Calculated properties

| crystal | space group | functional | shear modulus (Hill average) [GPa] | Young's modulus (Hill average) [GPa] | elastic constant C11 [GPa] | elastic constant C12 [GPa] | elastic constant C13 [GPa] | elastic constant C33 [GPa] |
|---|---|---|---|---|---|---|---|---|
| HfNi2Cu | I-4m2 | SevenNet-l3i5 (machine-learned potential) | 47.03 | 129.7 | 210.8 | 166.1 | 152.3 | 244.8 |